BaAg2GeS4 (I-42m) by an optimally tuned hybrid (PBE-based, with a spin-orbit correction) → calculated direct–fundamental bandgap difference (optimally tuned hybrid functional) 0.44 eV
CsLi4AlAs2S (Ibam, orthorhombic) by DFT-HSE06 → calculated lowest direct bandgap 2.27 eV, calculated band gap in the presence of spin-orbit coupling 2.18 eV
Ba16PtW7O40 (Cm, monoclinic) by DFT-HSE06 → calculated E_g 1.40 eV
(1 1 0) CuMg4O5 surface (P-1, triclinic) by r²SCAN+U → IP 5.15 eV
CuAsO2 (Pbcm, orthorhombic) by r²SCAN+rVV10 → crystal density 5.10 g cm⁻³, energy relative to the most stable decomposition products 87 meV per atom, cohesive energy (E_coh) 4.15 eV/atom
TiNb4S4 (I4/m, tetragonal) by DFT-r2SCAN → magnetic moment per atom 0.00 μB/atom
CmHf6N9 (R-3, rhombohedral) by DFT-r2SCAN → largest atomic magnetic moment 6.53 μ_B, saturation magnetization 0.00 T, energy of the lowest non-ferromagnetic order relative to the ferromagnetic state -1 meV per magnetic atom
(12-31) Y2Ni12P7 surface (P-6, hexagonal), spin polarization neglected by r²SCAN+rVV10 → surface energy 1.66 J/m²
Li2Mg30Zn8O39 (Pmm2) by DFT-r2SCAN → formation energy per atom -2.61 eV/atom
(1 1 2) Ta2Nb3Re5 surface (P4/mmm, tetragonal) by DFT-r2SCAN → surface energy 3.54 J/m²
Mg4TeSe3 (P-3m1, trigonal) by r²SCAN+rVV10 → formation energy per atom -1.32 eV/atom
(01-14) Ga23Si2As12P11 surface (P3m1, trigonal) by DFT-r2SCAN → surface energy 0.82 J/m²
Al2CS (Pna2_1, orthorhombic) by G0W0 with the Bethe-Salpeter equation (from r²SCAN) → calculated E_g^opt (G0W0+BSE) 3.93 eV, lowest zero-momentum exciton energy E_X (G0W0/BSE) 3.93 eV, calculated E_b of the optical-gap exciton 0.20 eV
BeIn2O4 (Pnma, orthorhombic), neutral oxygen-site vacancy, at the O-rich extreme by DFT-r2SCAN → E_f 4.29 eV
Fe9Al (P4/mmm, tetragonal) by DFT-r2SCAN → rigidity modulus 66 GPa, E 174 GPa
PbH6C2P2O6 (P6_3, hexagonal) by r²SCAN+rVV10 → volume 12.7 Å³/atom